First-principles data

monoclinic HfO2 (#14), Ta in an interstitial position (Ta_i), lowest-energy configuration for each charge state; DFT (r2SCAN) (remark: not checked against measurements); relaxation volume in charge state +1 with the Fermi level at the valence band maximum: 14.6 Å^3; relaxation volume of the defect with charge +1, electron chemical potential at the CBM: 15.5 Å^3; slope of defect formation energy vs. (001) biaxial tensile strain, charge state +1, Fermi level at VBM: -193 meV/%; ∂E_form/∂ε for [100] uniaxial loading with free lateral relaxation, tensile strain positive, charge +1, Fermi energy at the VBM: -58 meV/%